Formula	Symmetry	System	Theory	Remark	¹⁷O isotropic hyperfine coupling constant [MHz]	¹⁷O anisotropic hfi parameter (A∥ − a)/2 [MHz]	Nuclear quadrupole coupling constant of ¹⁷O [MHz]	η	Site spin magnetisation (Voronoi-cell integration) [electrons]	net s-electron spin within the atom's projector augmented-wave sphere [electrons]
hafnium oxide HfO₂	Pca2₁	Sc-Ta pair (Sc_Hf–Ta_Hf), charge +1, spin 1/2, about C1 symmetry, nucleus: O with 3 Hf at 2.01 to 2.23 Å, 2.57 Å from the atom with the most spin	HSE06	the electron may be partly the host's own	-13.8	-14.5	2.04	0.68	0.083	0.002